First-principles data

At the LDA level, tetragonal In3NiSc4 [#123] (FM ordering) shows a DOS within ~0.4 eV of E_F of 0.809 states/eV per atom and a largest atomic spin magnetic moment of 0.000 μ_B.
At the r2SCAN level, tetragonal Ta5Zn3 [#140] (remark: doubtful: the average over energy may be far from the value at the Fermi level itself, and can even change the other way) shows a DOS within ~0.4 eV of E_F of 0.661 states/eV per atom.